Computed values

| Compound | Space group | Case | Method | Remark | Result |
|---|---|---|---|---|---|
| ordered In0.2Ga0.8As | I-4m2 | neutral missing As atom (v_As) (site 3 of 3), 30-atom cell, from the pure elements | AM05 | doubtful: it includes the strain energy of another functional's geometry | E_f 3.27 eV |
| Zr6B2CS3 | C2/m | (100) facet, 7.5 Å film | r²SCAN+SOC | doubtful | electronic density of states near the Fermi level (within about 0.2 eV) 0.247 states/eV per atom |
| ordered Pt2ZnIn0.5Ga0.5 | Amm2 | - | PET-OMAD-S (machine-learned potential) | - | formation enthalpy -0.49 eV atom⁻¹ |
| ilmenite-type MgGeO3 | R-3 | substitutional W on the Ge site (W_Ge), 1 in 8 | vdW-DF-cx | - | total spin moment per cell 2 μB; largest local spin magnetic moment μ_spin 1.365 μB |